interstitial F at the 52.2° Σ75 asymmetric GB in bcc Mo with (3 $\bar{4}$ 0)/(2 $\bar{1}$1 10) planes (site at rank 2 of 129 in descending stability according to a machine-learned interatomic potential, solute atoms per area 0.67 nm⁻²) was studied in PBEsol (remark: not checked against measurements), where its segregation energy from its most stable site in bulk Mo (negative if bound) equals -2.94 eV.